When Ni3Ga4Si3 (Im-3m) is calculated with a learned potential, Reuss's bound at 300 K, on a structure that the potential relaxed and DFT didn't, the Reuss bulk modulus at 300 K by a learned potential is 114.2 GPa.
When tetragonal TlPb2Ta3O10 (thallium lead tantalum oxide) (P4/mmm, #123) is calculated with r2SCAN, the density is 9.27 g/cm³, the energy above competing phases is 51 meV/atom and the cohesive energy is 6.21 eV/atom.
We ran r2SCAN on hexagonal SrNiP (strontium nickel phosphide) (P-6m2, #187) and found that its calculated band gap is 0.00 eV.
We ran r2SCAN+rVV10 on SnSbTe4 (P-3m1) and found that its plasmonic quality −ε1/ε2 at 300 nm is 1.09.
When cubic Cs2Sn2O3 (cesium tin oxide) (Pm-3m, #221) is calculated with DD-RSH-CAM with spin-orbit coupling, the calculated band gap is 3.16 eV.
We ran rev-vdW-DF2 on triclinic BeHfF6 (beryllium hafnium fluoride) (P1, #1) and found that its magnetic moment is 0.00 μB/atom.
We ran r2SCAN on V3MoP4 (P-6m2) and found that its formation energy is -0.84 eV/atom.
When orthorhombic Ta-Pd-Au compound TaPdAu (Pmmm, #47) is calculated with r2SCAN, the density is 16.48 g/cm³, the energy above competing phases is 15 meV/atom, the cohesive energy is 5.47 eV/atom and the states at Fermi level is 0.43 per eV per atom.
We ran HSE06 on Rb2SnS2 (Pm) and found that its calculated band gap is 2.29 eV.
When hexagonal Ba2AgPI2 (P63/mmc, #194) is calculated with HSE06, the calculated least direct gap is 1.78 eV.
When orthorhombic SrNb2O6 (strontium niobium oxide) (Pbcn, #60) (gap: G0W0) is calculated with the Bethe-Salpeter equation (on r2SCAN's bands, from G0W0's gap), the calculated photon energy of the first bright exciton (counted from G0W0's gap) is 4.84 eV.
We ran r2SCAN+rVV10 on rhombohedral HgPdCl6 (mercury palladium chloride) (R-3c, #167) and found that its volume is 23.1 Å³/atom.